Simulation summary

When ordered Mg₀.₇₅Zn₀.₂₅Se (space group Amm2) is calculated with DFT-HSE06, the computed band gap is 3.17 eV.
When titanium aluminum boride (Ti₃AlB₄) (space group Pmmm) is calculated with DFT-PBEsol, the phonon-limited resistivity at 300 K is 23.3 μΩ cm.